When W replacing Zr (14-fold site) in Zr6IrTe2 (P31m, no. 157) (1/18 substitution) is calculated with r2SCAN, the electronic density of states near the Fermi level (within about 0.4 eV) is 0.614 states/eV per atom. We ran MACE-MPA-0 (machine-learned potential) on Sr2LaSc3Sn2O12 (R3, no. 146) and found that its ΔE_f is -3.00 eV per atom. We ran r2SCAN on Cd replacing In in ordered In0.5Ga0.5AlO3 (R-3, no. 148) (1/4 substitution) and found that its net spin magnetic moment per cell is 1 μ_B and its maximum atom-resolved spin moment is 0.117 μ_B. When Cs2InBr3Cl2 (Cm, no. 8) is calculated with PET-OMat-S+D3(BJ) (machine-learned potential), the ΔE_f is -1.73 eV per atom.